Computed values

We ran HSE06 on Ca2Ga2O5 (space group Ima2) and found that its calculated band gap Eg is 4.05 eV.
When rock-salt BaSe is calculated with GAM, the frequency of the highest optical mode at Γ in the computed cell is 92.49 cm^-1.